Computed values

With r2SCAN, we obtain for Sn-119 Moessbauer spectrometry of Hf2Rh3Sn2 (#160) a mean isomer shift against CaSnO3 or SnO2 of 1.39 mm/s. Calculations on BaMnPdAs2 (#119) with r2SCAN yield a mean Bader charge (Ba) of 1.34 e, a mean Bader charge (Mn) of 0.85 e, a mean Bader charge (Pd) of -0.38 e and a mean Bader charge (As) of -0.91 e.